HSE06 on r2SCAN geometries run on amorphous In-Zn oxide (In:Zn = 1:3), Zn atom (bonded to 4 O; 3.65 Å from the defect) at interstitial H (charge +1; as a hydroxyl; nearest metals Zn at 2.3 Å, In at 2.5 Å, In at 2.5 Å, In at 2.7 Å and In at 2.8 Å) (remark: such values missed their lab check; a learned potential made the glass) finished: C_Q (e²qQ/h) of ⁶⁷Zn = -6.3 MHz